Simulation summary

Calculations on a Ti–H defect pair (Ti_Al–H_i) in w-aluminum nitride (total magnetic moment 1 μB for q = +1 and 0 μB for q = 0, metastable configuration at q = 0) with DFT-r2SCAN (remark: one charge is never the lowest (negative U); a lower electronic state was found; such barriers missed their lab check, and real ones can be far lower) yield a classical barrier to electron trapping by the defect in charge state +1, from configuration-coordinate curves of 0.02 eV and an electron capture barrier from Marcus theory (initial charge state +1) of 0.02 eV.